Simulation summary

Calculations on Ta₆W₅Ir (Immm, orthorhombic) with r2SCAN+rVV10 yield an incompressibility of 272 GPa.
Calculations on PdCrTe₄ (P2/m, monoclinic) with DFT-r2SCAN yield an incompressibility of 37 GPa.